Within PBEsol, Pb4SnTe5 (Immm, orthorhombic) (remark: without LO-TO splitting) is found to have a highest phonon wavenumber at q = 0 (without LO–TO splitting) of 115 cm^-1. Cd2Hg2ZnS5 (R3m, rhombohedral) (ε_biax = -1.5% in the (0001) plane) was studied in Stillinger-Weber (force field) (remark: without LO-TO splitting), where its highest phonon wavenumber at q = 0 (without LO–TO splitting) equals 446 cm^-1. TaW2Mo (Immm, orthorhombic) was studied in PET-OMAD-S (machine-learned potential) (remark: without LO-TO splitting), where its highest phonon wavenumber at q = 0 (without LO–TO splitting) equals 249 cm^-1. Within PBEsol, L12 Mn3Ge (Pm-3m) (remark: without LO-TO splitting) is found to have a highest phonon wavenumber at q = 0 (without LO–TO splitting) of 306 cm^-1. Within r2SCAN, MgSbSe2Br (C2/m, monoclinic) (remark: without LO-TO splitting) is found to have a highest phonon wavenumber at q = 0 (without LO–TO splitting) of 274 cm^-1. NbAu2 (I4/mmm) was studied in PET-OMAD-S (machine-learned potential) (remark: without LO-TO splitting), where its highest phonon wavenumber at q = 0 (without LO–TO splitting) equals 202 cm^-1. Within SevenNet-l3i5 (machine-learned potential), δ′-NbN (P63/mmc) (remark: without LO-TO splitting) is found to have a highest phonon wavenumber at q = 0 (without LO–TO splitting) of 632 cm^-1. K2PdO2 (Cmc21, orthorhombic) was studied in r2SCAN (remark: without LO-TO splitting), where its highest phonon wavenumber at q = 0 (without LO–TO splitting) equals 533 cm^-1. Within HSE06, HgZn4SSe4 (R3m) (+1% biaxial strain in the (10-10) plane) (remark: without LO-TO splitting) is found to have a highest phonon wavenumber at q = 0 (without LO–TO splitting) of 309 cm^-1. Within HSE06, TaB2 (Pmmn, orthorhombic) (remark: without LO-TO splitting) is found to have a highest phonon wavenumber at q = 0 (without LO–TO splitting) of 737 cm^-1. NbV3Pd8 (C2/m, monoclinic) (with the lattice vectors of Ta3NbPd8) was studied in r2SCAN (remark: doubtful; without LO-TO splitting), where its highest phonon wavenumber at q = 0 (without LO–TO splitting) equals 196 cm^-1. Within HSE06, B5PAsSb3 (R3m, rhombohedral) (remark: without LO-TO splitting) is found to have a highest phonon wavenumber at q = 0 (without LO–TO splitting) of 772 cm^-1.